Computed values

Calculations on the product complex for the gas-phase ligand-exchange reaction TaH(CH₃)₃Cl + AlH₃ → TaH₂(CH₃)₃ + AlH₂Cl (singlet) with ωB97X-D3(BJ) yield a MBO of the extra H–Al bond between the two reactants of 0.42 and a Hirshfeld group charge Q of the atoms originating from the first reactant of -0.04 e.